Simulation summary

Compound  Space group  System  Theory  Result
RbAu3Si  R3m  +1.5% biaxial strain in the (11-20) plane, other dimensions held  LDA  strain-induced change in total energy 4.719 meV/atom; avg. in-plane stress (+ = tension) 2.280 GPa
Sc3ZnC  P63/m  on the lattice of Sc3ZnO  r2SCAN  theoretical bandgap energy 0.0 eV
SrZnOTe  P63mc  -  MS0  effective mass of electrons 0.20 m₀
MgTl2O2  R-3m  -  OFR2  effective mass of electrons 0.34 m₀
In3Ga4P6As  R3m  +3% biaxial strain in the (0001) plane  HSE06  theoretical bandgap energy 1.1 eV
Ge2Si  I-4m2  -  HSE06  theoretical Eg^dir 1.077 eV
CrSi2  I4/mmm  -  PBEsol  minimum optical phonon frequency ω_min at the Γ point (imaginary modes negative) 314.9 cm^-1
Cd3HgSb4As4  R3m  +4.5% biaxial strain in the (0001) plane  r2SCAN  V/N 27 Å^3/atom